[HSE06] interstitial hydrogen near the interface between amorphous HfO2 and the underlying amorphous In2O3, z = 0.9 Å into a-In2O3 (z = 0 at interface 1), nearest bonded atoms 1 O at q = +1 and 2 In at q = -1 (remark: one site in one model; one charge is only metastable; its depth differs with its charge; this method missed its lab check): transition level above valence band of amorphous In2O3 (+1/-1) = 3.70 eV, transition level below conduction band of amorphous In2O3 (+1/-1) = -1.67 eV, transition level above valence band of amorphous HfO2 (+1/-1) = 3.98 eV, transition level below conduction band of amorphous HfO2 (+1/-1) = 1.57 eV